Computed values

formula  symmetry  theory  lowest q = 0 optical phonon frequency ν_opt (minus sign if imaginary) [1/cm]
cubic MgPtPdAl  F-43m  PBEsol  113.8